Simulation summary

SnGe3Te4 (R3m); LDA; ΔE_mix vs. R3m GeTe and R3m SnTe 21.85 meV atom⁻¹; maximum phonon frequency at Γ (simulation cell) 137.2 cm⁻¹